Simulation summary

crystal; space group; system; method; remark; result
Co3 adsorbed on CH3-terminated α-cristobalite SiO2(101) (4.9 Si-CH3/nm²); -; -; r2SCAN+rVV10; "this method missed its lab check; reactions weren't searched for, so a lower one may exist"; energy of the surface-bond-breaking configuration relative to the lowest-energy intact configuration -1.40 eV
amorphous WO3 with 4.1 OH/nm² (model of the native oxide on W); -; reaction aniline → NHPh* + H* (by N-H scission), at a gas pressure of 10 Pa, in a 1.46 nm² simulation cell; transition-state theory on optB88-vdW//r2SCAN+rVV10; "r2SCAN+rVV10 missed its lab check on sticking probabilities; one patch of a glass that a learned potential made; with estimated vibrations"; log k (base 10, k in s⁻¹) for the surface reaction from the adsorbed state at 250 °C -3.5
orthorhombic Ba2Pd5Ge4; Cmce, #64; at the r2SCAN equilibrium geometry, lattice constants ordered c < a < b; r2SCAN + SOC; -; ⟨vF⟩ 4.14 ×10⁵ m/s
orthorhombic titanium monoboride; Pnma, #62; -; LAK; not checked against measurements; "specific Sharvin conductance, (001) plane 0.558 ×10¹⁵ S/m²; specific Sharvin conductance, (100) plane 0.505 ×10¹⁵ S/m²; specific Sharvin conductance, (010) plane 1.02 ×10¹⁵ S/m²; specific Sharvin conductance, (110) plane 0.936 ×10¹⁵ S/m²; specific Sharvin conductance, (101) plane 0.532 ×10¹⁵ S/m²; specific Sharvin conductance, (011) plane 0.892 ×10¹⁵ S/m²"
MoH2(cyclo[C(CH2CH2)CHCHCHCH])(EtCp) adsorbed on Mo(110); -; -; RPBE//rev-vdW-DF2; the same calculation in rev-vdW-DF2 missed its lab check; energy of formation from Mo(s), CH4(g) and H2(g) 14.39 eV
a free-standing (011) film of 6 cation layers cut from polar orthorhombic (Pca21) Hf0.5Zr0.5O2; -; polar axis c, Hf and Zr in alternate planes, with 1 × (OH⁻ added on the positive face and H⁺ added on the negative face) per 37 Å² cell; PBEsol on r2SCAN+rVV10 geometries; not checked against measurements; "surface energy σ (mean of both faces, relative to the crystal and free H2O at 0 K) 1.11 J/m²; energy with respect to the bulk monoclinic (P21/c) phase and isolated H2O at 0 K 488.3 meV per cation; ΔE_bulk of the parent phase relative to the m-phase (P21/c) 55.2 meV per cation; H2O uptake energy of the bare film, normalised to the number of charge pairs placed on its faces (negative if favourable) -2.994 eV"
hydroxylated α-Al2O3(0001), with 5.1 terminal OH and 5.1 bridging OH per nm²; -; reaction O-H* + HfCl4 → O-HfCl3* + HCl (first ligand exchange), lateral cell size 1.37 nm²; r2SCAN+rVV10; other bonds change too; zero-point energy correction to the activation barrier from the adsorbed state -0.16 eV
low-density amorphous InGaZnO4 (4.75 g/cm³); -; "O atom (neighbours Ga at 1.82 Å (which has 4 O), Zn at 1.95 Å (4 O), In at 2.02 Å (6 O), In at 2.61 Å (6 O); 3.82 Å from the defect) at an O vacancy (charge +2; the missing O was bonded to 1 In, 1 Ga and 1 Zn; nearest metals Zn at 2.3 Å, In at 3.3 Å, Ga at 3.3 Å and In at 3.6 Å)"; LAK on r2SCAN geometries; "such values missed their lab check; a learned potential made the glass; the sign means little, as η is near 1"; "¹⁷O C_Q 3.65 MHz; asymmetry parameter η of the electric field gradient tensor 0.88"
elementary step Al(CH3)Cl2* → AlCl2* + CH3* on RhAl(110) with mixed Al/Rh termination; -; -; rev-vdW-DF2; this method missed its lab check; "activation energy from the adsorbed reactant 0.26 eV; saddle-point energy with respect to the gaseous reactant -1.56 eV"
cleavage of the Mo(CO)5–Cl bond in gas-phase MoCl(CO)5; -; -; r2SCAN-D4//ωB97X-D3(BJ); not checked against measurements; 0 K bond dissociation energy 2.57 eV
a-Ta2O5 with a surface OH coverage of 4.7 per nm²; -; "reaction [C4H9S]* + MoO2Cl2 → Cl* + [C4H9S]MoO2Cl at a full inhibitor layer of butanethiol (bound by BuSH + OH* → C4H9S* + H2O; 3.1 per nm²), at a gas pressure of 10 Pa, in a 1.27 nm² simulation cell"; transition-state theory on optB88-vdW//r2SCAN+rVV10; "not checked against measurements; an unconfirmed saddle; one patch of a glass that a learned potential made; the slab has a lower form; with estimated vibrations"; "log10(net TOF / s⁻¹) at 250 °C, without competing reactions 2.7; log10(net TOF / s⁻¹) at 400 °C, without competing reactions 1.7; log10(net TOF / s⁻¹) at 550 °C, without competing reactions 1.1"
gas-phase ion-pair formation e⁻ + Hf(MeCp)(NMe2)3 → Hf(MeCp)(NMe2)2⁺ + NMe2⁻ + e⁻; -; -; r2SCAN-D4//ωB97X-D3(BJ); not checked against measurements; thermodynamic energy threshold E_thr at 0 K 8.45 eV